DFT results

Task: estimate the r2SCAN+rVV10 result for cubic C<sub>14</sub>H<sub>24</sub>Cl<sub>12</sub>MnN<sub>8</sub>Nb<sub>6</sub> [Fm-3m].
Answer: bulk modulus 31 GPa

Task: estimate the r2SCAN meta-GGA result for LuWO4Cl [P-1].
Answer: bulk modulus 74 GPa

Q: What does r2SCAN meta-GGA give for orthorhombic SrAg<sub>7</sub>Al<sub>5</sub> [Imm2]?
A: The bulk modulus is 88 GPa.

Task: estimate the r2SCAN meta-GGA result for rhombohedral Sc<sub>4</sub>Ru<sub>3</sub>Al [R-3m].
Answer: bulk modulus 133 GPa

Task: estimate the r2SCAN meta-GGA result for rhombohedral Y<sub>4</sub>MgRuZn<sub>2</sub> [R-3m].
Answer: bulk modulus 67 GPa

Q: What does r2SCAN meta-GGA give for Ca12Zn5In [Immm]?
A: The bulk modulus is 26 GPa.

Q: What does r2SCAN meta-GGA give for orthorhombic Ba<sub>3</sub>Pt<sub>2</sub>Zn<sub>2</sub> [Immm]?
A: The bulk modulus is 39 GPa.

Q: What does r2SCAN+U give for Ba2YCu2CoO7 [Pmmm]?
A: The bulk modulus is 121 GPa.